compound  system  method  remark  ΔBE(Ga 2p) relative to the Ga mean in the defect-free film [eV]
amorphous In-Ga-O with In:Ga = 2:1  Ga atom (neighbours O at 1.84, 1.88, 1.98 and 2.04 Å; H at 1.77 Å; nearest metal In at 3.30 Å; 1.77 Å from the defect) at an O vacancy holding one H (charge +1; as H on metal; the missing O was bonded to 1 In and 2 Ga; nearest metals Ga at 1.8 Å, Ga at 2.0 Å, In at 2.6 Å, In at 3.3 Å and In at 3.3 Å)  LAK ΔSCF on r²SCAN geometries  not checked against measurements; a learned potential made the glass; without the cell's charged background, about 0.2 eV higher per unit of positive charge  0.34
amorphous In-Ga-Zn oxide (In:Ga:Zn = 1:1:2)  Ga atom (with a share of the trapped electrons; neighbours O at 1.86, 1.87 and 1.95 Å; nearest metal In at 2.58 Å; 2.98 Å from the defect) at interstitial H (charge -1; as a hydroxyl; nearest metals Zn at 2.5 Å, Ga at 2.5 Å, Zn at 2.6 Å, Ga at 2.7 Å and Zn at 2.8 Å)  HSE06 ΔSCF on r²SCAN geometries  not checked against measurements; a learned potential made the glass; metals trap two of the electrons, and in HSE06 such forms are almost never as stable as charge +1; includes a lasting rearrangement of the glass; without the cell's charged background, about 0.2 eV higher per unit of positive charge  -0.53